| Compound | Space group | Method | Result |
|---|---|---|---|
| Hf2Zr6Co3Au | C222 | r²SCAN | electrons per atom (filled shells, Au 5d) 9.4; band centre from the Fermi level (filled shells, Au 5d) -5.96 eV |
| La2RuZnC | P4/mmm | r²SCAN | electrons per atom (filled shells, Zn 3d) 10; band centre from the Fermi level (filled shells, Zn 3d) -7.32 eV; electrons per atom (filled shells, C 2p) 3.1; band centre from the Fermi level (filled shells, C 2p) -3.07 eV |